Calculated properties

DFT-PBE predicts that La2O9Ta2 (C2/m) (remark: doubtful) has a density of states N(E) averaged over approximately E_F ± 0.4 eV of 0.116 states/eV per atom.
PBE+D3(BJ) gives ReS4Se4W3 (P3m1) a density of states N(E) averaged over approximately E_F ± 0.4 eV of 0.232 states/eV per atom.
DFT-PBEsol gives HfN6Zr5 (P-6m2) (+1.5% [0001]/[1-100] shear strain) a density of states N(E) averaged over approximately E_F ± 0.4 eV of 0.261 states/eV per atom, a ΔE vs. the undeformed cell of 0.984 meV atom⁻¹ and a tangential stress of 1.855 GPa.
DFT-PBEsol gives FeTeS (P21/c) (+2% uniaxial strain along [010]) (remark: doubtful) a density of states N(E) averaged over approximately E_F ± 0.4 eV of 0.565 states/eV per atom.